hexagonal Zn4KSbO7 (space group P6_3mc, #186) by r²SCAN → phononic thermal conductivity κ_ph parallel to the crystallographic a axis at 300 K from the BTE at the r2SCAN level 4.78 W/mK, b-axis κ_l at T = 300 K obtained by solving the BTE with the r²SCAN functional 4.78 W/mK, lattice thermal conductivity along [001] at 300 K obtained by solving the BTE with r2SCAN force constants 4.41 W/mK, r2SCAN BTE mean free path Λ_50 at 50% thermal conductivity accumulation at 300 K 27.8 nm, isotopically pure average lattice thermal conductivity at 300 K (r2SCAN, BTE) 4.73 W/mK, relative weight of four-phonon processes in the scattering of heat-conducting phonons at 300 K (r2SCAN Boltzmann transport) 19.1 %
tetragonal HgLi2SiTe4 (space group I-42m, #121) by r²SCAN → phononic thermal conductivity κ_ph parallel to the crystallographic a axis at 300 K from the BTE at the r2SCAN level 1.71 W/mK, b-axis κ_l at T = 300 K obtained by solving the BTE with the r²SCAN functional 1.71 W/mK, lattice thermal conductivity along [001] at 300 K obtained by solving the BTE with r2SCAN force constants 1.20 W/mK, r2SCAN BTE mean free path Λ_50 at 50% thermal conductivity accumulation at 300 K 34.5 nm, isotopically pure average lattice thermal conductivity at 300 K (r2SCAN, BTE) 1.56 W/mK, relative weight of four-phonon processes in the scattering of heat-conducting phonons at 300 K (r2SCAN Boltzmann transport) 22.2 %
monoclinic AlIn2AsSe3 (space group Cm, #8) by r2SCAN+rVV10 → phononic thermal conductivity κ_ph parallel to the crystallographic a axis at 300 K from the BTE at the r2SCAN level 3.61 W/mK, b-axis κ_l at T = 300 K obtained by solving the BTE with the r²SCAN functional 7.01 W/mK, lattice thermal conductivity along [001] at 300 K obtained by solving the BTE with r2SCAN force constants 3.71 W/mK, r2SCAN BTE mean free path Λ_50 at 50% thermal conductivity accumulation at 300 K 47.0 nm, isotopically pure average lattice thermal conductivity at 300 K (r2SCAN, BTE) 4.83 W/mK, relative weight of four-phonon processes in the scattering of heat-conducting phonons at 300 K (r2SCAN Boltzmann transport) 18.3 %
tetragonal GaInCuAgTe4 (space group I-4, #82) by r²SCAN → phononic thermal conductivity κ_ph parallel to the crystallographic a axis at 300 K from the BTE at the r2SCAN level 3.70 W/mK, b-axis κ_l at T = 300 K obtained by solving the BTE with the r²SCAN functional 3.70 W/mK, lattice thermal conductivity along [001] at 300 K obtained by solving the BTE with r2SCAN force constants 3.43 W/mK, r2SCAN BTE mean free path Λ_50 at 50% thermal conductivity accumulation at 300 K 126.2 nm, isotopically pure average lattice thermal conductivity at 300 K (r2SCAN, BTE) 3.63 W/mK, relative weight of four-phonon processes in the scattering of heat-conducting phonons at 300 K (r2SCAN Boltzmann transport) 19.3 %
hexagonal perovskite Ta4Ba5O15 by r²SCAN → phononic thermal conductivity κ_ph parallel to the crystallographic a axis at 300 K from the BTE at the r2SCAN level 3.80 W/mK, b-axis κ_l at T = 300 K obtained by solving the BTE with the r²SCAN functional 3.80 W/mK, lattice thermal conductivity along [001] at 300 K obtained by solving the BTE with r2SCAN force constants 2.34 W/mK, r2SCAN BTE mean free path Λ_50 at 50% thermal conductivity accumulation at 300 K 12.8 nm, isotopically pure average lattice thermal conductivity at 300 K (r2SCAN, BTE) 3.32 W/mK, relative weight of four-phonon processes in the scattering of heat-conducting phonons at 300 K (r2SCAN Boltzmann transport) 9.5 %
CdBeS2 (space group Pna21) by r2SCAN+rVV10 → phononic thermal conductivity κ_ph parallel to the crystallographic a axis at 300 K from the BTE at the r2SCAN level 7.41 W/mK, b-axis κ_l at T = 300 K obtained by solving the BTE with the r²SCAN functional 8.62 W/mK, lattice thermal conductivity along [001] at 300 K obtained by solving the BTE with r2SCAN force constants 7.52 W/mK, r2SCAN BTE mean free path Λ_50 at 50% thermal conductivity accumulation at 300 K 214.4 nm, isotopically pure average lattice thermal conductivity at 300 K (r2SCAN, BTE) 8.10 W/mK, relative weight of four-phonon processes in the scattering of heat-conducting phonons at 300 K (r2SCAN Boltzmann transport) 9.3 %
tetragonal SrLi2SiTe4 (space group I-42m, #121) by r²SCAN → phononic thermal conductivity κ_ph parallel to the crystallographic a axis at 300 K from the BTE at the r2SCAN level 1.44 W/mK, b-axis κ_l at T = 300 K obtained by solving the BTE with the r²SCAN functional 1.44 W/mK, lattice thermal conductivity along [001] at 300 K obtained by solving the BTE with r2SCAN force constants 1.09 W/mK, r2SCAN BTE mean free path Λ_50 at 50% thermal conductivity accumulation at 300 K 15.8 nm, isotopically pure average lattice thermal conductivity at 300 K (r2SCAN, BTE) 1.35 W/mK, relative weight of four-phonon processes in the scattering of heat-conducting phonons at 300 K (r2SCAN Boltzmann transport) 13.2 %
trigonal AlSiCN (space group P3m1, #156) by r²SCAN → phononic thermal conductivity κ_ph parallel to the crystallographic a axis at 300 K from the BTE at the r2SCAN level 334.33 W/mK, b-axis κ_l at T = 300 K obtained by solving the BTE with the r²SCAN functional 334.33 W/mK, lattice thermal conductivity along [001] at 300 K obtained by solving the BTE with r2SCAN force constants 231.84 W/mK, r2SCAN BTE mean free path Λ_50 at 50% thermal conductivity accumulation at 300 K 461.2 nm, isotopically pure average lattice thermal conductivity at 300 K (r2SCAN, BTE) 307.97 W/mK, relative weight of four-phonon processes in the scattering of heat-conducting phonons at 300 K (r2SCAN Boltzmann transport) 1.6 %